Simulation summary

crystal; symmetry; case; functional; remark; result
NbVMn2; Fm-3m; lattice fixed to that of NbVMo2; DFT-LDA; doubtful; "density of states N(E) averaged over approximately E_F ± 0.2 eV 0.465 states/eV per atom; mean magnitude of the group velocity on the Fermi surface 2.976 10⁵ m/s; largest local magnetic moment (spin contribution) 0.000 μ_B"
AgRh2Si; P4/mmm; -; r2SCAN meta-GGA; -; "phonon contribution to the basal-plane electrical resistivity at 300 K 7.747 μΩ·cm; e-ph resistivity at 300 K (I ∥ c) 14.77 μΩ·cm; total EPC strength λ 0.268; conduction-electron mean free path at 300 K 14.61 nm"
Ga5NAs4; I-4m2; -; GFN1-xTB (tight binding); -; bulk modulus B 62 GPa
LuZr3N4; Pm-3m; -; DFT (PBEsol); -; "density of states N(E) averaged over approximately E_F ± 0.2 eV 0.281 states/eV per atom; VRH shear modulus G 169.5 GPa; Young's modulus E in the Hill approximation 415.0 GPa; elastic stiffness constant C11 540.5 GPa; elastic stiffness constant C12 105.8 GPa; elastic stiffness constant C44 143.5 GPa"
Bi4O7; P-1; +2% biaxial strain in the (001) plane, other dimensions held; r2SCAN meta-GGA; -; static relative permittivity 40.6
MnRuNiGa; I-4m2; -; r2SCAN+rVV10; -; net spin moment 1.03 Bohr magnetons per atom
Sr2CuAgF8; Fmmm; -; HSE06 hybrid DFT; -; calculated band gap E_g 2.82 eV
Mg2PdH4; I4/mmm; -; r2SCAN meta-GGA; -; "theoretical density 4.143 g/cm^3; mean nearest-neighbour (NN) spacing 1.829 Å; lattice parameter a 3.131 Å; c lattice constant 13.01 Å; Mg-site bond length averaged over the 4 nearest neighbours 1.985 Å"
AlTlP2; I-42d; -; PET-MAD-S 1.6 (machine-learned potential); -; mean atomic volume 23.7 Å³/atom
hexagonal close-packed aluminum; -; +1.6% axial strain in the [0001] direction; HISS; without LO-TO splitting; highest-frequency Γ mode without LO–TO splitting 300 cm-1
Ag4Al3; Immm; -; AM05; -; calculated band gap E_g 0.00 eV
NaBa2TaO5; Immm; -; DFT (PBEsol); -; calculated lowest direct band-gap energy E_dir 3.016 eV